When the (010) surface of Nb2Se3 (P21/m) (6.9 Å film) is calculated with DFT-PBE, the workfunction is 4.84 eV.
In the lab, BN (cubic, F-43m) shows an electron affinity of -0.3 eV. We ran DFT-PBE on an atomically thin sheet of boron nitride (Fmm2, #42) (1-layer slab) and found that its electron affinity χ is 1.21 eV.
When Sb substituting for Si (next to 4 Si) in Si4Ge3Sn (P3m1) (1 in 16) is calculated with DFT-PBEsol, the lattice constant a is 4.034 Å, the unit cell dimension c is 13.15 Å, the average of the 4 shortest interatomic distances from the doping site is 2.615 Å and the atomic volume change ΔΩ/Ω<sub>0</sub> is 2.029 %.
When Hf<sub>2</sub>ZrTiCl<sub>12</sub> (P-31m, #162) is calculated with PBE+D3(BJ), the calculated band gap is 0.00 eV.